orthorhombic Ca4 Ge1 Pt3 in #25 by r²SCAN -> colour CIELAB (L*) 74, colour CIELAB (a*) 1, colour CIELAB (b*) -1, colour CIELAB (C*) 2
orthorhombic Lu1 Ni1 Si3 in #65 by r²SCAN -> colour CIELAB (L*) 76, colour CIELAB (a*) 0.00, colour CIELAB (b*) 0.00, colour CIELAB (C*) 0.00
orthorhombic Al2 Ga1 Sc2 in #38 by r²SCAN -> colour CIELAB (L*) 77, colour CIELAB (a*) 0.00, colour CIELAB (b*) 3, colour CIELAB (C*) 3
orthorhombic As1 Nb1 in #63 by r²SCAN -> colour CIELAB (L*) 77, colour CIELAB (a*) 0.00, colour CIELAB (b*) 4, colour CIELAB (C*) 4
tetragonal Ba1 In6 Ir4 in #121 by r²SCAN -> colour CIELAB (L*) 71, colour CIELAB (a*) -2, colour CIELAB (b*) 4, colour CIELAB (C*) 4
orthorhombic Pt1 Si1 Yb1 in #62 by r²SCAN -> colour CIELAB (L*) 74, colour CIELAB (a*) -2, colour CIELAB (b*) 5, colour CIELAB (C*) 5
rhombohedral Hf3 Pd4 in #148 by r²SCAN -> colour CIELAB (L*) 72, colour CIELAB (a*) 4, colour CIELAB (b*) 7, colour CIELAB (C*) 8
MgAu2Al3 in Pmc21 by r²SCAN -> colour CIELAB (L*) 84, colour CIELAB (a*) 1, colour CIELAB (b*) -2, colour CIELAB (C*) 2
hexagonal Au2 Co1 Zr6 in #189 by r²SCAN -> colour CIELAB (L*) 80, colour CIELAB (a*) 0.00, colour CIELAB (b*) 3, colour CIELAB (C*) 3
hexagonal C2 Ga1 Sn1 Ti4 in #187 by r²SCAN -> colour CIELAB (L*) 76, colour CIELAB (a*) 1, colour CIELAB (b*) 6, colour CIELAB (C*) 6
monoclinic Al1 Ga2 Zn8 in #12 by r²SCAN -> colour CIELAB (L*) 90, colour CIELAB (a*) 1, colour CIELAB (b*) -2, colour CIELAB (C*) 2
tetragonal Ca2 Ir1 Pd3 Sb4 in #115 by r²SCAN -> colour CIELAB (L*) 72, colour CIELAB (a*) 12, colour CIELAB (b*) 11, colour CIELAB (C*) 16
tetragonal Ga1 In5 Mg4 in #123 by r²SCAN -> colour CIELAB (L*) 95, colour CIELAB (a*) 0.00, colour CIELAB (b*) 1, colour CIELAB (C*) 1
Ca2AuZn3 in Fmmm by r²SCAN -> colour CIELAB (L*) 84, colour CIELAB (a*) 2, colour CIELAB (b*) 0.00, colour CIELAB (C*) 2
orthorhombic Bi1 Ga2 In4 in #65 by r²SCAN -> colour CIELAB (L*) 93, colour CIELAB (a*) -1, colour CIELAB (b*) -1, colour CIELAB (C*) 1
orthorhombic B2 Hf1 Nb1 in #38 by r²SCAN -> colour CIELAB (L*) 74, colour CIELAB (a*) 2, colour CIELAB (b*) 6, colour CIELAB (C*) 6
RuRh6Ga in P4/mmm by r²SCAN -> colour CIELAB (L*) 90, colour CIELAB (a*) 0.00, colour CIELAB (b*) 4, colour CIELAB (C*) 4
monoclinic Ag4 La3 Ni2 in #12 by r²SCAN -> colour CIELAB (L*) 79, colour CIELAB (a*) 2, colour CIELAB (b*) 0.00, colour CIELAB (C*) 2
rhombohedral Ca3 Cu2 Mg7 in #166 by r²SCAN -> colour CIELAB (L*) 90, colour CIELAB (a*) 1, colour CIELAB (b*) 7, colour CIELAB (C*) 7
FrPbSn in P4/nmm by r²SCAN -> colour CIELAB (L*) 67, colour CIELAB (a*) -4, colour CIELAB (b*) -7, colour CIELAB (C*) 8
cubic Bi1 Rh1 Sc1 in #216 by r²SCAN -> colour CIELAB (L*) 71, colour CIELAB (a*) -3, colour CIELAB (b*) -3, colour CIELAB (C*) 4
trigonal Be2 Co3 Ge1 in #164 by r²SCAN -> colour CIELAB (L*) 78, colour CIELAB (a*) 3, colour CIELAB (b*) 3, colour CIELAB (C*) 5
rhombohedral C3 O1 Sc8 in #166 by r²SCAN -> colour CIELAB (L*) 64, colour CIELAB (a*) 9, colour CIELAB (b*) 6, colour CIELAB (C*) 11
cubic B1 Ru6 Zr2 in #225 by r²SCAN -> colour CIELAB (L*) 79, colour CIELAB (a*) -1, colour CIELAB (b*) 3, colour CIELAB (C*) 3
monoclinic Mo2 Pt6 Rh1 in #12 by r²SCAN -> colour CIELAB (L*) 87, colour CIELAB (a*) 0.00, colour CIELAB (b*) 1, colour CIELAB (C*) 1
tetragonal Ga3 Ge1 Sr2 Zn4 in #115 by r²SCAN -> colour CIELAB (L*) 77, colour CIELAB (a*) -5, colour CIELAB (b*) 0.00, colour CIELAB (C*) 5
cubic Ba4 O12 Sb3 Sr1 in #229 by r²SCAN -> colour CIELAB (L*) 37, colour CIELAB (a*) 0.00, colour CIELAB (b*) -5, colour CIELAB (C*) 5
orthorhombic In1 Sc6 Zn2 in #71 by r²SCAN -> colour CIELAB (L*) 76, colour CIELAB (a*) 4, colour CIELAB (b*) 5, colour CIELAB (C*) 6
orthorhombic Be4 Ca2 Pt5 in #69 by r²SCAN -> colour CIELAB (L*) 84, colour CIELAB (a*) -1, colour CIELAB (b*) 5, colour CIELAB (C*) 5
tetragonal Ga1 Mg9 Sn2 in #123 by r²SCAN -> colour CIELAB (L*) 90, colour CIELAB (a*) -1, colour CIELAB (b*) 2, colour CIELAB (C*) 2
tetragonal Ge1 Ni7 Sb2 in #139 by r²SCAN -> colour CIELAB (L*) 82, colour CIELAB (a*) 2, colour CIELAB (b*) 12, colour CIELAB (C*) 12
Ca3Mg7Cu4 in C2/m by r²SCAN -> colour CIELAB (L*) 93, colour CIELAB (a*) -2, colour CIELAB (b*) 8, colour CIELAB (C*) 8